First-principles data

## Cr2FeGaN [P4/mmm, #123]
HSEsol results
largest atomic spin magnetic moment: 2.740 μ_B

## VIn2AlO6 [R3, #146]
r2SCAN+rVV10 results
largest atomic spin magnetic moment: 1.633 μ_B

## MgVO3 [Cmcm, #63]
LDA results
largest atomic spin magnetic moment: 1.108 μ_B

## Na2MnTeO6 [R3, #146]
r2SCAN+rVV10 results
largest atomic spin magnetic moment: 2.640 μ_B

## fergusonite GdNbO4, ruthenium substitutional on niobium, 1-in-4 replacement
LDA+U results
largest atomic spin magnetic moment: 6.862 μ_B

## Zr4V3N7 [R3m, #160], sulfur substitutional on nitrogen (site 7 of 7), x_S = 4.76%
r2SCAN+rVV10 results
largest atomic spin magnetic moment: 1.758 μ_B

## Nb2MoSe4Te2 [P3m1]
HSE12s results
largest atomic spin magnetic moment: 0.743 μ_B

## Ca2ScMoO6 [C2/m, #12]
HSE06 results
largest atomic spin magnetic moment: 0.808 μ_B